[r2SCAN on HSE06 geometries] diamond-cubic Ge [Fd-3m], Al on Ge's site next to N on Ge's site, at the measured lattice, charge -1, spin 1/2, about Cs symmetry, nucleus: Ge with 4 Ge at 2.44 to 2.45 Å, 2.45 Å from the atom with the most spin, mean of 2 alike (remark: this charge is never the stable one; the isotropic part lacks core polarization): isotropic hyperfine coupling A_iso of the ⁷³Ge nucleus = -6.70 MHz, ⁷³Ge dipolar hyperfine constant T (A∥ = a_iso + 2T) = -1.91 MHz
[PBEsol on HSE06 geometries] α-quartz GeO₂, F–Y defect pair (F_O–Y_Ge), charge -1, spin 1/2, about C1 symmetry, nucleus: Ge with 3 O at 1.77 to 1.79 Å, with the most spin (remark: this charge is never the stable one; the isotropic part lacks core polarization): isotropic hyperfine coupling A_iso of the ⁷³Ge nucleus = -573 MHz, ⁷³Ge dipolar hyperfine constant T (A∥ = a_iso + 2T) = -13.8 MHz